Within r²SCAN, monoclinic Mg₂Zn₂Ga₇ [C2/m] is found to have a NN Zn–Ga separation of 2.48 Å and a NN Mg–Ga separation of 2.82 Å. orthorhombic NiPt₂F₁₁ [Ibam] was studied in r²SCAN+U+rVV10, where its NN Pt–F separation equals 1.83 Å and its NN Ni–F separation equals 2.03 Å. rhombohedral SrLaTe₂ [R3̄m] was studied in r²SCAN+rVV10, where its NN La–Te separation equals 3.26 Å and its NN Sr–Te separation equals 3.29 Å. rhombohedral Ca₂Zn₁₇ [R3̄m] was studied in r²SCAN, where its dNN(Zn–Zn) equals 2.55 Å and its NN Ca–Zn separation equals 3.11 Å. Within r²SCAN+U, triclinic LiNpVO₆ [P1̄] is found to have a NN V–O separation of 1.68 Å, a NN Np–O separation of 1.77 Å and a NN Li–O separation of 2.05 Å. Within r²SCAN, orthorhombic CaSn₂ [Cmmm] is found to have a NN Ca–Sn separation of 3.24 Å and a dNN(Sn–Sn) of 3.24 Å. trigonal KAlW₂O₈ [P3̄m1] was studied in r²SCAN, where its NN W–O separation equals 1.74 Å, its NN Al–O separation equals 1.88 Å and its NN K–O separation equals 2.83 Å. orthorhombic ScZr₂Fe₄Ge₄ [Immm] was studied in r²SCAN, where its NN Fe–Ge separation equals 2.42 Å, its NN Zr–Ge separation equals 2.82 Å and its NN Sc–Ge separation equals 2.85 Å. hexagonal TiTaAlN [P6̄m2] was studied in r²SCAN, where its NN Ti–N separation equals 2.08 Å, its NN Ta–N separation equals 2.18 Å, its NN Ti–Al separation equals 2.81 Å and its NN Ta–Al separation equals 2.83 Å. Mn2TeO6 [P42/mnm] was studied in r²SCAN+U, where its NN Te–O separation equals 1.92 Å and its NN Mn–O separation equals 1.95 Å. Within r²SCAN, orthorhombic ScAgGa [Imm2] is found to have a NN Ag–Ga separation of 2.57 Å and a NN Sc–Ga separation of 2.95 Å. rhombohedral Ca₃TeO₆ [R3̄] was studied in r²SCAN, where its NN Te–O separation equals 1.93 Å and its NN Ca–O separation equals 2.30 Å. Within r²SCAN, monoclinic Fe₂Ni₆Ir [C2/m] is found to have a NN Fe–Ni separation of 2.46 Å, a dNN(Ni–Ni) of 2.46 Å and a NN Fe–Ir separation of 2.53 Å. tetragonal Np₄PuS₅ [I4/m] was studied in r²SCAN, where its NN Np–S separation equals 2.82 Å and its NN Pu–S separation equals 2.83 Å. Within r²SCAN+rVV10, monoclinic C₂H₄AgN₃S₂ [P2₁/c] is found to have a NN N–H separation of 1.01 Å, a NN C–N separation of 1.17 Å, a NN C–S separation of 1.65 Å and a NN Ag–S separation of 2.47 Å. triclinic CuSeF₆ [P1̄] was studied in r²SCAN, where its NN Se–F separation equals 1.89 Å and its NN Cu–F separation equals 1.93 Å. Within r²SCAN+U, tetragonal Ba₃Ti₂O₆ [I4/mmm] is found to have a NN Ti–O separation of 1.91 Å and a NN Ba–O separation of 2.78 Å. Within r²SCAN, tetragonal LaNi₂AsP [P4/nmm] is found to have a NN Ni–P separation of 2.33 Å, a NN Ni–As separation of 2.39 Å and a NN La–Ni separation of 3.06 Å. tetragonal Rb₂KHTe [P4/mmm] was studied in r²SCAN+rVV10, where its NN K–H separation equals 2.70 Å, its NN Rb–H separation equals 2.75 Å and its NN Rb–Te separation equals 3.86 Å. YCu3Te3 [R-3] was studied in r²SCAN, where its NN Cu–Te separation equals 2.58 Å and its NN Y–Te separation equals 3.06 Å. Within r²SCAN, orthorhombic Ag₂Au₂Al [Cmc2₁] is found to have a NN Au–Al separation of 2.65 Å, a NN Ag–Al separation of 2.72 Å and a NN Ag–Au separation of 2.78 Å. Within r²SCAN, hexagonal BaSr₂Al₅ [P6₃/mmc] is found to have a dNN(Al–Al) of 2.72 Å, a NN Sr–Al separation of 3.41 Å and a NN Ba–Al separation of 3.74 Å. Within r²SCAN, SrAl12 [I4/mmm] is found to have a dNN(Al–Al) of 2.69 Å and a NN Sr–Al separation of 3.33 Å. Mg3Rh2Pd [P4/mmm] was studied in r²SCAN, where its NN Mg–Rh separation equals 2.66 Å and its NN Mg–Pd separation equals 2.73 Å. Bi2CuMnO6 [C2] was studied in r²SCAN+U, where its NN Mn–O separation equals 1.90 Å, its NN Cu–O separation equals 1.94 Å and its NN Bi–O separation equals 2.26 Å. hexagonal Cu₂Ga [P6̄2m] was studied in r²SCAN, where its NN Cu–Ga separation equals 2.45 Å. Within r²SCAN, La2Pd2Zn3 [C2/m] is found to have a NN Pd–Zn separation of 2.62 Å and a NN La–Pd separation of 2.93 Å. Li2CuRhO4 [P2/m] was studied in r²SCAN+U, where its NN Cu–O separation equals 1.94 Å, its NN Rh–O separation equals 2.01 Å and its NN Li–O separation equals 2.02 Å. monoclinic Rb₂N₂Cl [C2/m] was studied in r²SCAN+rVV10, where its dNN(N–N) equals 1.17 Å, its NN Rb–N separation equals 2.91 Å and its NN Rb–Cl separation equals 3.25 Å. Th(AsO4)Br [C2/m] was studied in r²SCAN, where its NN As–O separation equals 1.66 Å, its NN Th–O separation equals 2.27 Å and its NN Th–Br separation equals 3.00 Å. Within r²SCAN+rVV10, triclinic CsPb₂GaCl₈ [P1̄] is found to have a NN Ga–Cl separation of 2.35 Å, a NN Pb–Cl separation of 2.74 Å and a NN Cs–Cl separation of 3.47 Å. Within r²SCAN, tetragonal Zr₄Ru [I4/m] is found to have a NN Zr–Ru separation of 2.82 Å.